DFT results

| crystal | symmetry | system | theory | remark | result |
|---|---|---|---|---|---|
| amorphous mixed oxide of indium, gallium and zinc in the atomic proportions 1:1:4 | - | O atom (bonded to 4 Zn; 3.08 Å from the defect) at interstitial H (charge -1; as H on metal; nearest metals Zn at 1.6 Å, Ga at 2.2 Å, Ga at 2.6 Å, Ga at 3.0 Å and Zn at 3.1 Å) | HSE06 on r2SCAN geometries | such values missed their lab check; a learned potential made the glass; usually not the lowest form at this charge; includes a lasting rearrangement of the glass | quadrupole coupling C_Q of ¹⁷O -2.42 MHz |
| bare Pd(111) substrate | - | ordered monolayer of the carboxylic acid C5H10O2 (R-COOH → RCOO* + ½ H2, R = butyl), coverage 5.09 molecules nm⁻², 1 per surface cell | rev-vdW-DF2 | this kind of calculation missed its lab check; r2SCAN+rVV10's magnetism here may be an artefact; such tilts were far too large | tilt of the tails from the surface normal 35 degrees |
| unpassivated (110) face of rutile-structured TiO₂ | - | ordered monolayer of the thiol C7H8S (R-SH → RS* + H*, R = benzyl, H* on a surface anion) | r2SCAN+rVV10 on rev-vdW-DF2 geometries | not checked against measurements; sensitive to the slab's thickness; a small difference, which magnifies errors; at one density or more, not every molecule is bonded to the surface; at one density or more, protons moved, so the layer isn't quite the equation's product | reaction energy per added molecule (on going from 3.49 to 5.23 per nm², negative if favourable) -0.4 eV |
| hexagonal lanthanum oxide | - | (V_{La} + Hf_{La}) complex, charge +1, spin 1/2, about C1 symmetry, nucleus: La with 7 O at 2.26 to 2.81 Å, 3.35 Å from the atom with the most spin | DD-PBE0 on HSE06 geometries | a lower, rearranged state exists | net spin on the atom (in its Voronoi cell) 0.005 electrons |
| bilayer of H-WSeTe (Se-W-Te from the bottom) in AbA CbC stacking | - | sites labeled bottom to top, uppercase for anions and lowercase for cations | rev-vdW-DF2 with spin-orbit coupling | not checked against measurements | valence band maximum relative to the vacuum above (at K) -4.043 eV; share of the valence band maximum on layer 1 from the bottom 99 %; share of the valence band maximum on layer 2 from the bottom 1 %; conduction band minimum relative to the vacuum above (at 0.58 of the way from Γ to K) -3.485 eV; share of the conduction band minimum on layer 1 from the bottom 8 %; share of the conduction band minimum on layer 2 from the bottom 92 % |
| α-cristobalite SiO2(101) with 4.9 single silanols per nm² | - | reaction O-Pd(acac)* + H2 → O-PdH* + Hacac (co-reactant's ligand exchange; following O-H* + Pd(acac)2 → O-Pd(acac)* + Hacac; the grafted Pd is bonded to one O and one OH of the surface), 1.63 nm² cell | HSE06-D3(BJ)//r2SCAN+rVV10 | r2SCAN+rVV10 missed its lab check on barriers | activation barrier (from the adsorbed state) 1.08 eV; transition-state energy (relative to the separated reactants) 0.99 eV; reverse barrier (from the adsorbed products) 0.97 eV; overall barrier (largest rise from any state to a later one, desorption included) 1.14 eV |
| GaP | F-43m | recoiling P atom, bonded to 4 Ga, 144-atom cell at 0 K, kicked about 3° off [111], 68° from pointing at a bonded neighbour, on a line that passes 2.0 Å from the Ga atom 4.0 Å ahead, one trajectory after a recoil of 11.9 eV | r2SCAN molecular dynamics | - | distance of the struck atom from its site (at 38.09 fs) 2.54 Å; distance of the struck atom from its site (at 57.17 fs) 3.07 Å; distance of the struck atom from its site (at 87.17 fs) 3.71 Å; distance of the struck atom from its site (at 128.91 fs) 4.12 Å; distance of the struck atom from its site (at 196.74 fs) 4.27 Å; distance of the struck atom from its site (at 290.66 fs) 4.98 Å |
| monoclinic ZrO2 | P21/c | Cl on O's site next to interstitial F, charge -1, spin 1/2, on the O site with 3 Zr at a mean 2.09 Å, about C1 symmetry, nucleus: Zr with 7 O at 2.06 to 2.28 Å, 3.16 Å from the atom with the most spin | DD-PBE0 on HSE06 geometries | - | net spin on the atom (in its Voronoi cell) 0.137 electrons |